GaAl3P4 (P-43m, No. 215), beryllium-on-aluminum substitution (BeAl), ordered alloy; DD-RSH-CAM; nearest-neighbour Be–P distance, charge state -1: 2.22 Å; magnitude of the Be displacement from its lattice site for defect charge -1: 0.00 Å